When a magnesium-for-aluminum substitution in AlMn2B2 MAB phase (1-in-5 replacement) is calculated with r2SCAN+rVV10 (remark: doubtful: it includes the strain energy of another functional's geometry), the substitution energy is 1.01 eV.
We ran PBEsol+DMFT on Al4Fe2Sc [I4/mmm] and found that its largest lasting moment of a d shell in the paramagnet is 1.229 μB and its largest instantaneous moment of a d shell is 2.047 μB.
We ran MACE-MPA-0 (machine-learned potential) on AcHO2(010) [P2_1/m] (12.2-Å-thick slab) and found that its surface energy is 0.69 J/m2.
We ran DFT-PBEsol on a thin (110)-oriented layer of Zn2AuZr (~9 Å thick) and found that its calculated band gap is 0.00 eV.
When TlAg2AsS4(010) [I222] (13.6-Å-thick slab) is calculated with DFT-PBEsol (remark: doubtful: the cells may differ in a second way, such as a distortion that only some of them made, so their differences needn't come from the stated change), the electron affinity is 4.43 eV.
We ran DFT-PBEsol on AlNi2Sc(110) [Fm-3m] (4.2-Å-thick slab) and found that its work function is 3.57 eV.
When a cadmium-for-zinc substitution in ordered Mg0.75Zn0.25O [Imm2] (1-in-4 replacement) is calculated with hybrid DFT (HSE06) (remark: doubtful: it includes the strain energy of another functional's geometry), the substitution energy is 1.49 eV.
When a sulfur-for-boron substitution in NiB [Cmcm] (1-in-12 replacement) is calculated with HSEsol, the density of states within about 0.4 eV of the Fermi level is 0.238 states/eV per atom.
We ran DFT (r2SCAN) on BaYBSe4 [P21/m] and found that its lattice constant a is 6.472 Å, its lattice constant b is 6.723 Å and its lattice constant c is 8.622 Å.
When a neutral zinc antisite on the cadmium site (site 2 of 2) in ordered Cd0.5Zn0.5Se0.5Te0.5 [I2_12_12_1] (supercell of 32 atoms) is calculated with hybrid DFT (HSE06), the calculated widest gap near the Fermi level is 1.656 eV and the calculated gap between filled and empty levels is 1.656 eV.
We ran DFT-PBEsol on Sn2MoO6(001) [P4_2/mnm] (19.4-Å-thick slab) and found that its density of states within about 0.2 eV of the Fermi level is 0.243 states/eV per atom, its spin polarisation near the Fermi level is 13.13 % and its largest spin moment on one atom is 0.758 μB.
We ran DFT (r2SCAN) on the (11-20) surface of SrIrNiZn [R3m] (4.2 Å film) and found that its surface energy is 1.31 J/m2.
We ran hybrid DFT (HSE06) on Se substituting for O (4-fold site) in bridgmanite (MgSiO3) [Pnma] (1 in 24) and found that its calculated widest gap near the Fermi level is 5.462 eV and its calculated gap between filled and empty levels is 5.462 eV. In the lab, undoped MgSiO3 (enstatite, Pbca) shows a band gap of 8.8 eV (300 K, normal-incidence specular reflectance).
We ran DFT-PBEsol on a germanium-for-antimony substitution in SnAuSb [F-43m] (1-in-8 replacement) and found that its substitution energy is 0.19 eV.
When a neutral Ru-on-Ta antisite in TaRuP [Pnma] (24-atom cell, from the pure elements) is calculated with DFT (r2SCAN), the defect formation energy is 1.36 eV.
When ScYCSe(11-20) [R3m] (7.1-Å-thick slab) is calculated with hybrid DFT (HSE06), the calculated band gap is 1.83 eV.
We ran hybrid DFT (HSE06) on a thin (10-10)-oriented layer of Pt2Sc3 (ca. 12 Å thick, outermost platinum exchanged for silver) and found that its density of states within about 0.2 eV of the Fermi level is 0.423 states/eV per atom.
When ScNiCu [I4mm] is calculated with DFT-PBEsol, the lowest optical phonon at the zone centre (negative if imaginary) is 160.8 cm⁻¹.
When Y substituting for Sc in rock-salt ScS [Fm-3m] (1 in 27) is calculated with SG4, the density of states within about 0.4 eV of the Fermi level is 0.517 states/eV per atom.
When ZnAuSrSi2(100) [I-4m2] (8.5-Å-thick slab) is calculated with rev-vdW-DF2, the work function is 3.87 eV.
We ran HSE12 on the (0001) surface of NbNi3 [R-3m] (19.2 Å film) and found that its density of states within about 0.2 eV of the Fermi level is 0.235 states/eV per atom.
When Ga2CuPt4La [R-3m] is calculated with PET-OMat-S (machine-learned potential), the volume is 17.8 Å³/atom.
We ran MACE-MPA-0 (machine-learned potential) on MnFeCo5 [P2/m] and found that its energy of formation is 0.04 eV/atom.
When Zn2HgBeS4(11-20) [R3m] (3.8-Å-thick slab) is calculated with hybrid DFT (HSE06), the ionization energy is 6.90 eV.
We ran DFT-PBEsol on a thin (110)-oriented layer of CrTa3 (ca. 9 Å thick, outermost chromium exchanged for manganese) and found that its mean distance to the nearest neighbour is 2.577 Å, its height between the outermost atoms is 6.517 Å and its distance from a replaced site to the nearest atom of the rest of the film is 2.473 Å.
When PdRh4Ta5(101) [P4/mmm] (5.6-Å-thick slab) is calculated with MACE-MPA-0 (machine-learned potential), the surface energy is 2.34 J/m2.
We ran r2SCAN+rVV10 on a neutral Se vacancy (site 1 of 6) in SnGeSSe3 [P3m1] (36-atom cell, from the pure elements) (remark: doubtful: it includes the strain energy of another functional's geometry) and found that its defect formation energy is 1.59 eV.
When Ta2SrO6(11-20) [P-31m] (7.9-Å-thick slab) is calculated with DFT (r2SCAN), the ionization energy is 7.83 eV.
We ran HSE06+D3(BJ) on an iodine-for-selenium substitution in Sn2ZrS4Se2 [C2/m] (1-in-12 replacement) and found that its calculated widest gap near the Fermi level is 1.072 eV and its calculated gap between filled and empty levels is 0.000 eV.
We ran DFT (LDA) on a neutral Se-on-Ta antisite (site 3 of 3) in Ta3MoS7Se [R3m] (36-atom cell) and found that its density of states within about 0.4 eV of the Fermi level is 0.384 states/eV per atom.
When Pb6S2SeTe3(010) [C2/m] (6.6-Å-thick slab) is calculated with DFT (r2SCAN) (remark: doubtful: the gap is so narrow that the bands may be crossed or inverted), the calculated band gap is 0.06 eV.
When NbVIr6 [P-6m2] is calculated with DFT (r2SCAN), the density is 18.79 g/cm³, the mean distance to the nearest neighbour is 2.701 Å, the lattice constant a is 5.489 Å, the lattice constant c is 4.393 Å, the mean distance from V to its 12 nearest neighbours is 2.723 Å and the mean distance from Nb to its 12 nearest neighbours is 2.735 Å.